Simulation summary

crystal, symmetry, system, method, result
orthorhombic Ge2CO6, "C222, no. 21", 7.5 GPa, DFT-r2SCAN, volume 12.3 Å³ per atom
MgSn5O6, Cm, "+2.4% uniaxial strain along [010], other dimensions held", DFT-r2SCAN, "hole mass (harmonic mean over directions) 0.929 m_e; energy relative to the unstrained cell 5.428 meV/atom; uniaxial stress, positive in tension 4.352 GPa"